Calculated properties

## Ir1 Sn1 Zr2 (Pmn21)
DFT (r2SCAN) results
average volume per atom: 21.1 Å^3/atom

## Hg4Po3Te (P-43m)
r2SCAN+rVV10 results
total magnetic moment per atom: 0.00 μ_B/atom

## B6 Ti5 (Cmmm), (010) surface plane
DFT (r2SCAN) results
surface energy σ: 2.18 J/m²

## LiAg2VO4 (P21/c)
DFT (r2SCAN) results
average volume per atom: 13.5 Å^3/atom

## AlOsO4 (P-1)
hybrid DFT (HSE06) results
calculated band gap: 1.76 eV

## Au2 Mo1 O6 Ru1 (C2)
DFT (r2SCAN) results
formation energy per atom: -1.04 eV atom⁻¹

## Cd3 Cu2 O5 (C2/c)
r2SCAN+U results
bulk elastic modulus: 145 GPa

## Al1 Ba1 Na1 O6 W1 (P1)
DFT (r2SCAN) results
mass density: 5.71 g/cc
E_hull (compound itself excluded from the hull): 62 meV atom⁻¹
cohesive energy per atom: 5.96 eV atom⁻¹

## Fe4 Ti1 W3 (Im-3m)
DFT (r2SCAN) results
shear modulus: 77 GPa
Young's modulus of elasticity: 201 GPa

## ZnSO3·5H2O (P1)
the RPA on the volume (on r2SCAN's orbitals) results
V_RPA: 8.42 Å^3/atom

## Bi2 Pd1 (I4/mmm)
DFT (r2SCAN) results
formation energy per atom: -0.15 eV atom⁻¹

## Al1 Ca1 O4 Sb1 (Pnma)
DFT (r2SCAN) results
average volume per atom: 13.8 Å^3/atom

## Ca1 F8 Li2 Pa1 (I-4)
r2SCAN+rVV10 results
average volume per atom: 12.4 Å^3/atom

## Co8NiPd (P4/m), double counting: fixed, bands: pbesol, kelvin: 600
PBEsol+DMFT at 600 K with a fixed double counting, paramagnetic results
band gap of the paramagnetic state from DMFT: 0.0 eV
mass enhancement m*/m from DFT+DMFT: 3.82
DMFT-calculated electronic heat capacity coefficient per f.u.: 397.0 mJ/(mol K²)
largest screened local moment along one axis from paramagnetic DMFT: 1.26 μ_B
maximum instantaneous local moment along a single axis (DMFT): 1.76 μ_B

## Cr2GeTe3 (P-6m2)
r2SCAN+rVV10 results
formation energy per atom: -0.17 eV atom⁻¹

## NaFeCr2O8 (C2/m)
r2SCAN+U results
bulk elastic modulus: 42 GPa